r2SCAN+rVV10 run on amorphous SiO2 with 1.4 free OH per nm², top Si atom (originally bonded to 4 O) carrying 4 acac (the surface has 4 H on its O atoms), in-plane supercell area: 1.45 nm2 (remark: a state may be metastable; another Si also takes a fifth neighbour, which the equation doesn't show; one patch of a glass that a learned potential made; the site is in a strained three-membered ring; the surface is metastable, as it has a lower form) finished: displacement of the Si atom toward the vacuum = 3.10 Å